First-principles data

crystal & symmetry & system & theory & lowest zone-center optical phonon frequency (negative if imaginary) [cm⁻¹] \\
\hline
HfNbNi$_2$ & P4/mmm & - & GGA-PBEsol & 95.99 \\
ordered Ga$_{0.5}$Al$_{0.5}$As & P3m1 & - & GFN1-xTB (tight binding) & 43.43 \\
B1 CTa & - & +3% strain along the [001] axis, no transverse cell relaxation & GGA-PBEsol & 461.5 \\
Ni6GaBi & Pmm2 & - & PET-OMat-S (machine-learned potential) & 91.17 \\